Calculated properties

Compound  Symmetry  Functional  V/N [Å³/atom]
Fr2Pd3Te4  Fmmm  r2SCAN+rVV10  34
Fe3GaGe2  P6/mmm  r2SCAN meta-GGA  15